Simulation summary

At the DFT-PBE level, Na4TaSb3O12 (P-1) shows a volume of 11.9 Å³/atom.
According to DFT-PBE, the (010) surface plane of ordered Hf0.5Ti0.5Si (Pmc21) (5.1-Å-thick slab) has a work function of 4.12 eV.
At the BLYP level, Ti3Ta2Ru5 (P2/m) shows an energy of formation of -0.62 eV/atom.
At the DFT-r2SCAN level, HfTa2Si6 (C222) shows a lattice constant a of 4.842 Å, a lattice constant b of 8.331 Å and a lattice constant c of 6.636 Å.
At the DFT-r2SCAN level, the (100) surface plane of BaAl4 (I4/mmm) (6.8-Å-thick slab) (remark: doubtful: it includes the strain energy of another functional's geometry) shows a surface energy of 0.87 J/m2.
According to mBJ, ZrGeSi2N4O2 (P1) has a mean electron mass of 1.61 m_e.
According to DFT-PBEsol, chromium at the manganese position (Cr_{Mn}) (site 1 of 2) in Mn2Pt2SnSb (R3m) (12.5% Cr doping) has a density of states within about 0.4 eV of the Fermi level of 0.445 states/eV per atom, a spin polarisation near the Fermi level of 26.89 %, a net spin moment of the cell of 28.47 μB and a largest spin moment on one atom of 3.681 μB.
At the PBE+D3(BJ) level, a sheet of W2SSe3 (Pmn21) (1 layer) shows a cleavage energy of 0.57 J/m2.
At the DFT-PBEsol level, the (001) surface plane of Ru (Fm-3m) (5.6-Å-thick slab) shows a surface energy of 3.51 J/m2.
According to r2SCAN+rVV10, a 2D sheet of 4H-SnS2 (P63mc) (2-layer slab) has an electron affinity of 5.31 eV. Measurements on SnS2 (P-3m1) find an electron affinity of 4.24 eV.
According to DFT (LDA), the (001) surface plane of rock salt CdS (10.8-Å-thick slab) has a mean distance to the nearest neighbour of 2.617 Å, a distance between the film's outermost nuclei of 8.130 Å and a shortest distance between two atoms of 2.586 Å.
At the WC level, the (110) surface plane of ordered Ba0.5Ca0.5Si2 (C2221) (13.0-Å-thick slab) shows a theoretical band gap of 0.00 eV.
At the DFT-r2SCAN level, the (001) surface plane of C49 TiSi2 (3.6-Å-thick slab) shows a density of states within about 0.2 eV of the Fermi level of 0.638 states/eV per atom.
At the DFT-r2SCAN level, Ga4AlAsPSb3 (P1) shows an energy of formation of -0.32 eV/atom.
According to PBE+D3, a neutral hydrogen interstitial (H_{i}) in ZnAl2O4 spinel (supercell size: 28 atoms, reference: pure elements) (remark: doubtful: it includes the strain energy of another functional's geometry) has a defect formation energy of 2.90 eV.
According to DFT-PBEsol, the (11-20) surface of BaSrHgAs2 (P3m1) (6.9 Å film) has an ionization energy of 3.94 eV.